Computed values

PBE run on AgKGeS3 in P2_1, monoclinic finished: formation energy = -0.58 eV/atom
PBEsol run on NiCoPt2 in Cmmm, +2% biaxial strain in the (010) plane finished: lattice constant a = 5.451 Å, lattice constant b = 7.053 Å, lattice constant c = 2.724 Å, density = 16.10 g/cm³, mean distance to the nearest neighbour = 2.612 Å, shortest distance from Ni to its first shell of neighbours = 2.612 Å
PBE+D3 run on Cs2SeBr6 in Fm-3m, cubic, +1.2% uniaxial strain along [111] finished: volume = 37.0 Å³/atom
PET-OMAD-S+D3(BJ) (machine-learned potential) run on Sr3ReH7 in P63/mmc finished: volume = 14.3 Å³/atom
PBE run on Mn4Ti2Ho2Si7 in I4/mmm, tetragonal finished: formation energy = -0.56 eV/atom
SevenNet-0 (machine-learned potential) run on K4HI3 in P4/mmm finished: formation energy = -1.20 eV/atom
PBE run on NiPd2PtSi4 in Pm, monoclinic, +2.25% uniaxial strain along [010] finished: volume = 14.5 Å³/atom
PET-OMAD-S (machine-learned potential) run on ScPO4 in I-4, tetragonal, +0.8% biaxial strain in the (001) plane finished: energy relative to the unstrained cell = 0.431 meV/atom, mean in-plane stress, positive in tension = 0.386 GPa
PET-OMAD-S (machine-learned potential) run on Co2VTi in Pmm2, orthorhombic, +2.4% biaxial strain in the (001) plane finished: energy relative to the unstrained cell = 12.46 meV/atom, mean in-plane stress, positive in tension = 6.421 GPa
PBE+D3(BJ) run on HgCsSb in P6_3/mmc, hexagonal finished: bulk modulus = 25 GPa
PBE run on NiFe2Ru in P4/mmm, tetragonal finished: volume = 12.4 Å³/atom
revTPSS run on VMo4Si10 in I4/mmm finished: volume = 13.1 Å³/atom